KGeVTe3 in P21/m was studied in r2SCAN+rVV10, where its site-averaged V spin moment (incl. induced contributions) equals 2 μB. Within r²SCAN, HfZrIrCu in F-43m (remark: metallic, and in good metals electrons carry most of the heat) is found to have a bulk modulus divided by modulus of rigidity of 4.02, a P-wave velocity V_P of 4.27 km s⁻¹, a transverse speed of sound of 1.85 km s⁻¹, a mean acoustic wave velocity of 2.09 km s⁻¹, a Debye temperature of 240 K and a κ_ph,min of 0.66 W/m·K. Ta5N6 in P63/mcm was studied in r²SCAN, where its average Bader volume per Ta atom equals 10.8 Å3 and its average Bader volume per N atom equals 11.2 Å3. Within r2SCAN+rVV10, Y5Te5S2 in C2/m is found to have an EFG tensor eigenvalue V_zz for S of -1.50 ×10²¹ V/m², an EFG asymmetry (S) of 0.45, a size of the S NMR quadrupolar coupling C_Q of 2.51 MHz and a highest nuclear quadrupole resonance frequency of sulfur of 1.30 MHz.